r2SCAN gives ZrPtGa [P-62m] an absorption cross section per unit volume of a small sphere in water from 400 to 700 nm of 11 μm²/μm³ and an absorption cross section per unit volume of a small sphere in water from 700 to 1350 nm of 4.1 μm²/μm³.
r2SCAN gives Zr4In2CO [P-3m1] an absorption cross section per unit volume of a small sphere in water from 400 to 700 nm of 17 μm²/μm³ and an absorption cross section per unit volume of a small sphere in water from 700 to 1350 nm of 4.6 μm²/μm³.
r2SCAN gives In3Pd [Pnma] an absorption cross section per unit volume of a small sphere in water from 400 to 700 nm of 10 μm²/μm³ and an absorption cross section per unit volume of a small sphere in water from 700 to 1350 nm of 2.7 μm²/μm³.
r2SCAN predicts that ZrMoAl [Imma] has an absorption cross section per unit volume of a small sphere in water from 400 to 700 nm of 14 μm²/μm³ and an absorption cross section per unit volume of a small sphere in water from 700 to 1350 nm of 3.9 μm²/μm³.